Simulation summary

## bare α-Al2O3(0001), recoil ejection of Al from the surface, kick along the outward normal to the Al atom, which has 3 Al-O bonds to the surface and is outermost, 1.37 nm² cell at 0 K, one trajectory after a recoil of 16.96 eV
r²SCAN molecular dynamics results
instantaneous restoring force experienced by Al at time 51.98 fs: 1.38 eV/Å
instantaneous restoring force experienced by Al at time 63.35 fs: 0.85 eV/Å

## hexagonal TiBaS₃ in No. 194, r2SCAN structure
GGA-PBEsol results
remark: its Fermi surface is small, so slight doping could change this greatly; it has a gap, or nearly one, in some functional, so may be no metal
a-axis ρ₀λ figure of merit in the constant-mean-free-path approximation: 220 ×10⁻¹⁶ Ω m²
ρ₀λ product along c (constant mean free path approximation): 102 ×10⁻¹⁶ Ω m²
ratio λ/⟨σ⟩ of mean free path to direction-averaged conductivity (constant λ): 159 ×10⁻¹⁶ Ω m²

## OH-terminated α-cristobalite SiO₂(101) bearing 4.9 single Si–OH groups per square nanometer, C atom (in C2H8GaHfO3; bonded to 3 H and Ga; one of 2 alike) of the adsorbed product of the step Hf-O-H* + GaMe3 → Hf-O-GaMe2* + CH4 (earlier: HfCl4 binds at O-H and loses Cl as HCl, then H2O replaces the grafted group's Cl with OH, releasing HCl (three times)), coverage 0.61 per nm²
r²SCAN on r²SCAN+rVV10 geometries results
remark: the product may have lower forms
ground-state partial charge on C from Bader analysis: -0.41 e
net Bader charge of the core-ionized carbon atom, core-hole charge included: -1.19 e
Bader electrons gained by the adsorbate upon core-hole creation (overestimates the charge transfer): 0.07
initial-state ΔBE(C 1s) range across like atoms (max − min): 0.17 eV

## CH2OH adsorbed on Ru(0001) precovered with 1.9 (EtCp) per nm², 1.59 nm² cell
rev-vdW-DF2 results
remark: this method missed its lab check on clean surfaces; the clean surface's cell may differ in width
change in adsorption energy relative to the clean surface (positive = weaker binding): 0.14 eV

## Ge monolayer on Si(001)-(2×1), bare except at the reaction site, reaction SiHCl* → SiH* + Cl* (decomposition of an adsorbed fragment; the group's Cl moves to a surface Ge atom that is three or more bonds from its site) bridging neighbouring atoms of two dimers in one row (Ge and Ge), 2.36 nm² cell
HSE06-D3(BJ)//r²SCAN+rVV10 results
remark: not checked against measurements; a state with two lone dangling bonds may have a lower, spin-polarized form; the initial surface has a lower form
reaction energy: 0.16 eV

## hydroxylated monoclinic HfO2(-111), with 2.3 terminal OH and 2.3 bridging OH per nm², surface Hf atom (bonded to 6 O, and to Br of the adsorbate; 1.9 Å below the adsorbate-free surface's top heavy atom) beside intact adsorbed HBr, coverage 0.76 per nm²
PBEsol ΔSCF on r²SCAN+rVV10 geometries results
remark: its lab check passed, but had no case like this; its calibration, in a metal, may not carry over; at best metastable, as a reacted form is lower; less sure for a transition metal in a compound
Hf 4f7/2 BE (vs. E_vac of the adsorbate-free surface, one-point calibration to experiment): 21.16 eV

## gas-phase reaction Al(CH3CH(CH2)CH3)2I → Al(CH3CH(CH2)CH3)I + CH3CH(CH2)CH3
optB88-vdW//PBE0-D3(BJ) results
remark: not checked against measurements
ΔH_298K of reaction: 300.0 kJ/mol

## lone gallium atom on a free-standing one-layer 1T-TiS₂ membrane with two S vacancies, one in each face and as near each other as possible, where it lands
r²SCAN+rVV10 results
remark: the spin state depends on the k-mesh
Hirshfeld spin moment of Ga: 0.00 Bohr magnetons
net spin moment: 5 Bohr magnetons

## gas-phase dissociative ionization e⁻ + allyl → CH2=C=CH2⁺ + H + 2 e⁻, parent molecule: allyl radical
r²SCAN-D4//ωB97X-D3(BJ) results
remark: not checked against measurements
thermochemical threshold E_th(0 K): 11.87 eV

## Σ3 (771)_1/(113)_2 ATGB (rotation axis [11̄0]) in diamond-cubic Si
GGA-PBEsol results
remark: not checked against measurements; may not be converged
W_sep: 2.69 J/m2

## wurtzite ZnO in P63mc, Ru on Zn's site, charge +1, spin 5/2, about C3v symmetry, nucleus: Zn with 4 O at 1.95 to 2.01 Å, 3.3 Å from the atom with the most spin, mean of 6 alike
HSE results
remark: the isotropic part lacks core polarization
⁶⁷Zn A-tensor principal value closest to zero: 0.16 MHz
middle ⁶⁷Zn A-tensor principal value (ordered by magnitude): -0.23 MHz
principal component of A(⁶⁷Zn) with the largest absolute value: 0.55 MHz

## Al(N(CH₃)₂)2F adsorbate on the (110) face of RhAl terminated by aluminum and rhodium
optB88-vdW//rev-vdW-DF2 results
remark: the same calculation in rev-vdW-DF2 missed its lab check
adsorption energy, with more negative values meaning stronger binding: -2.89 eV
energy of formation from Al(s), CH₄(g), NH₃(g), HF(g) and H₂(g): -1.26 eV